Simulation summary

Q: What does DFT-PBEsol give for W at the Σ3 symmetric tilt boundary with (112) boundary plane and [1-10] tilt axis in fcc Rh (one solute atom per 0.71 nm²) (remark: the same calculation in r2SCAN missed its lab check)?
A: The segregation energy from a substitutional site in bulk Rh (negative if bound) (most stable site) is 0.06 eV.